HSE06 hybrid DFT predicts that a Ge dangling bond (backed by two Ge and one O) with added O near the interface of GeO2 on Ge(001) (at a depth of 0.8 Å in the Ge from interface 1) (remark: one site in one model; a metastable level; a lower structure may be missing; the passivant also bonds to other atoms; includes a wider rearrangement of the stack; this method missed its lab check) has an E(+1/0) − EV, with EV of Ge of 0.30 eV.